Y3CoRh (P21/m) | r2SCAN (remark: the magnetic order is undecided) | largest atomic moment 1.36 μB | magnetisation 0.00 T | size of the spin polarisation at Fermi level 0.00 % | lead of parallel spins over the best other order -6 meV per magnetic atom
GdInO3 (P63cm) | r2SCAN (remark: the magnetic order is undecided) | largest atomic moment 6.88 μB | magnetisation 0.38 T | lead of parallel spins over the best other order -3 meV per magnetic atom
CrTiN2 (R-3m) | r2SCAN+rVV10 | largest atomic moment 2.21 μB | magnetisation 0.65 T | size of the spin polarisation at Fermi level 82 % | lead of parallel spins over the best other order 132 meV per magnetic atom
Ba24Ge7O36(NO4) (I-4m2) | r2SCAN (remark: the magnetic order is undecided) | largest atomic moment 0.15 μB | magnetisation 0.01 T
Pb15CrTe16 (Im-3m) | HSEsol | largest atomic moment 3.97 μB | magnetisation 0.04 T
Ba2YCoO5 (P2_1/c) | HSE06 | largest atomic moment 2.85 μB | magnetisation 0.00 T | lead of parallel spins over the best other order -2 meV per magnetic atom
Ba24MnMo7O48 (P1) | r2SCAN (remark: the magnetic order is undecided) | largest atomic moment 1.81 μB | magnetisation 0.03 T | lead of parallel spins over the best other order 0.0 meV per magnetic atom
Ba8HgNi7F32 (P1) | r2SCAN+U (remark: the magnetic order is undecided) | largest atomic moment 1.73 μB | magnetisation 0.03 T | lead of parallel spins over the best other order -24 meV per magnetic atom